First-principles data

A (11-20) slab of IrPd5 (space group P-6m2) (film thickness 6.8 Å) was studied in DFT-r2SCAN, where its mean distance to the nearest neighbour equals 2.628 Å, its distance between the film's outermost nuclei equals 5.508 Å and its shortest distance between two atoms equals 2.484 Å.
A (010) slab of Au4InSn2 (space group Pbam) (film thickness 15.6 Å) was studied in DFT-r2SCAN, where its mean distance to the nearest neighbour equals 2.722 Å, its distance between the film's outermost nuclei equals 14.11 Å and its shortest distance between two atoms equals 2.636 Å.
A (110) slab of TiRuIrAl (space group F-43m) (film thickness 8.5 Å) was studied in DFT-r2SCAN, where its mean distance to the nearest neighbour equals 2.562 Å, its distance between the film's outermost nuclei equals 6.633 Å and its shortest distance between two atoms equals 2.500 Å.
A (11-20) slab of CdSnAsSb (space group R3m) (film thickness 4.4 Å) was studied in DFT-r2SCAN, where its mean distance to the nearest neighbour equals 2.606 Å, its distance between the film's outermost nuclei equals 2.950 Å and its shortest distance between two atoms equals 2.534 Å.
A (001) slab of AuAsTe (space group C2/m) (film thickness 13.1 Å) was studied in DFT-r2SCAN, where its mean distance to the nearest neighbour equals 2.555 Å, its distance between the film's outermost nuclei equals 11.82 Å and its shortest distance between two atoms equals 2.478 Å.
Within DFT-HSE06, a (001) slab of Cs2TlVSe4 (space group I-42m) (film thickness 11.5 Å) is found to have a mean distance to the nearest neighbour of 2.656 Å, a distance between the film's outermost nuclei of 10.39 Å and a shortest distance between two atoms of 2.231 Å.
A (010)-cut slab of Ca2PdAu (~9 Å thick, indexed on the ordered crystal's axes, outermost Au replaced by Pt) was studied in DFT-PBEsol, where its mean distance to the nearest neighbour equals 2.817 Å, its height between the outermost atoms equals 6.603 Å and its distance from a replaced site to the nearest atom of the rest of the film equals 2.736 Å.
Within DFT-r2SCAN, a (001) slab of RhAl8 (space group I4/mmm) (film thickness 7.9 Å) is found to have a mean distance to the nearest neighbour of 2.632 Å, a distance between the film's outermost nuclei of 6.180 Å and a shortest distance between two atoms of 2.487 Å.